Computed values

| crystal | symmetry | system | theory | remark | result |
|---|---|---|---|---|---|
| reaction N2H4* → 2 NH2* on Ru(0001) precovered with 1.3 cod per nm² | - | 1.59 nm² cell, cod: 1,5-cyclooctadiene | r2SCAN+rVV10//rev-vdW-DF2 | the same calculation in rev-vdW-DF2 missed its lab check on clean surfaces' barriers; any barrier to entering the layer is left out | TS energy vs. gas-phase reactant -1.09 eV |
| reaction NiCp(NO)* → Ni(Cp)* + NO* on Ni-terminated δ-Ni2Si(100) (axes b < a < c) precovered with 22.9 Ni per nm² | - | periodic surface cell of 1.05 square nanometres | harmonic transition-state theory on RPBE//rev-vdW-DF2 | the barrier may be too high, as the path starts above the reactants' lowest state; the program warned about an electronic state; only an estimate, as no saddle converged; may be too fast, as any rise to the separated fragments isn't counted | log10(k$_f$/s⁻¹) at 200 °C 7.0; log10(k$_f$/s⁻¹) at 300 °C 8.1; log10(k$_f$/s⁻¹) at 400 °C 8.9; log10 of the reactive sticking coefficient at 300 °C 0.0 |
| amorphous ternary oxide containing indium and zinc in a mole ratio of 5 to 1 | - | O atom (bonded to 2 In and 2 Zn; 3.10 Å from the defect) at an O vacancy holding one H (charge +1; as H on metal; the missing O was bonded to 2 In and 1 Zn; nearest metals Zn at 1.9 Å, In at 2.2 Å, In at 2.6 Å, Zn at 2.7 Å and In at 3.3 Å) | r²SCAN | not checked against measurements; a learned potential made the glass; includes a lasting rearrangement of the glass; without the cell's charged background, about 0.2 eV higher per unit of positive charge; with the core hole its sign may differ | initial-state O 1s core-level binding energy shift relative to the O average in the defect-free film -0.12 eV; ΔE$_B$(O 1s, initial state) with respect to the same site in the defect-free cell 0.15 eV |
| Ag at the Σ11 (113)[1-10] symmetric tilt grain boundary in fcc Rh | - | substituting for Rh, 1.19 solute atoms per nm² | r²SCAN | - | minimum Ag–Rh separation 2.75 angstrom; Bader charge on the silver solute 0.06 e; expansion normal to the boundary relative to the clean boundary 0.02 angstrom |
| the reaction WOCl4* → WOCl3* + Cl* on Si-terminated tetragonal WSi2(112) precovered with 12.1 O per nm² | - | 1.24 nm² cell | harmonic transition-state theory on optB88-vdW//rev-vdW-DF2 | the same calculation in rev-vdW-DF2 missed its lab check on clean surfaces' barriers; the surface itself rearranges; the layer rearranges into a higher form than its reference, and a lower one may exist; an adsorbed state may be short-lived; the barrier may be far too high, as the path may not begin at the reactant's lowest pose; may include a further rebuilding of the surface; a lower path, on which other bonds change too, may exist | lg(k$_{rev}$/s⁻¹) at 300 °C, site-normalised, unit coverages 6.0 |
| pristine bixbyite-type Y$_2$O$_3$(111) | - | O atom (in C2H5O; bonded to C, and to 2 Y of the surface) of reacted EtOH (split into C2H5O (on Y) and H (on O)), surface coverage 0.52 nm⁻² | PBEsol ΔSCF on r2SCAN+rVV10 geometries | not checked against measurements; other products may be lower | ΔE$_B$ O 1s relative to gas-phase EtOH O bonded to H and C -3.24 eV |
| interstitial Ta in amorphous Ta$_{36}$Si$_{14}$N$_{50}$ | - | geometry-optimized from the largest cavities, site average | PBEsol on r2SCAN geometries | not checked against measurements; a learned potential made the glass; an estimate, as the glass settled further at some sites; the glass settled further at some sites | solution energy with respect to elemental bulk Ta -0.75 eV |
| product complex of the gas-phase protolysis Sc(Me-amd)Cp2 + HCl → ScCp2Cl + HMe-amd | - | singlet; HMe-amd: N,N'-dimethylacetamidine, Me-amd: N,N'-dimethylacetamidinate | PW6B95-D3(BJ)//ωB97X-D3(BJ) | not checked against measurements | H$_{rel}$ (298 K, separated reactants as zero) -139.0 kJ/mol |
| diamond cubic silicon | Fd$\bar{3}$m | substitutional Se impurity paired with a substitutional In impurity, net magnetization 0 μB (q = +1), 1 μB (q = 0) | DD-r2SCAN | such values missed their lab check | relaxation energy in charge state +1, from the equilibrium geometry of charge state 0 0.06 eV; HR factor, q = +1, starting at the q = 0 geometry 3.6; effective phonon energy ħΩ in charge state +1, along the +1/0 configuration coordinate 16 meV; relaxation energy in charge state 0, from the equilibrium geometry of charge state +1 0.05 eV; HR factor, q = 0, starting at the q = +1 geometry 3.3; effective phonon energy ħΩ in charge state 0, along the +1/0 configuration coordinate 15 meV |
| carbon-doped oxide (SiCOH) with one CH3 for every three Si (amorphous Si$_{30}$C$_{10}$O$_{55}$H$_{30}$ model) | - | reaction Si-CH3 + CH3OH → Si-OCH3 + CH4 of one molecule with one Si-CH3 bond, one bond chosen for a low TS, 1.83 Å long, coordination 3 O + 1 C at the attacked Si and 3 H + 1 Si at the leaving C, angles to the bond at that C 108°, 112°, 113° | transition-state theory on r2SCAN+rVV10 | not checked against measurements; the glass is a bond-switching model; may be several orders of magnitude too high; no tunnelling or back reaction | base-10 logarithm of the unimolecular rate constant in s⁻¹ for reaction of the pre-reactive complex at 25 °C -17.9; log₁₀ of the pseudo-first-order rate constant per bond in s⁻¹, in equilibrium with gas at 1 bar and 25 °C -18.1 |
| an O vacancy in amorphous In-Hf-Zn oxide (In:Hf:Zn = 3:1:2) | - | mean over sites, Fermi level at the conduction band minimum, against ½O2 | r²SCAN | a learned potential made the glass; not checked against measurements | energy of formation for charge state +2 3.01 eV |
| pristine Mo(110) | - | band of the W-F stretch of F bonded to W (one mode per cell) at the reacting site before the step WF4* → WF3* + F* (earlier: WF6 dissociates at its bond to F, then the fragment gives F to the face), slab model with a cell area of 1.1 nm² | rev-vdW-DF2 | such values missed their lab check in r2SCAN+rVV10 | harm. freq. 637 1/cm |